Computed values

| Compound | System | Method | Remark | Stable defect charge at E_F − E_V = 0, with E_V that of a-HfO₂ [e] | Stable charge q with the Fermi energy at the amorphous HfO₂ conduction-band edge [e] |
|---|---|---|---|---|---|
| regular Hf atom (as a self-trapping site) near the interface of amorphous HfO2 on amorphous SiO2 | interface 1, depth 1.7 Å into a-HfO₂, 6 oxygen neighbors | HISS | one site in one model; shallow levels aren't counted | 0.00 | -2 |
| interstitial H near the interface of amorphous HfO2 on amorphous Al2O3 | 4.6 Å into the amorphous Al2O3 from interface 2, bonded to 1 O at charge +1, bonded to 2 Al at charge -1 | HISS | one site in one model; shallow levels aren't counted | 1 | -1 |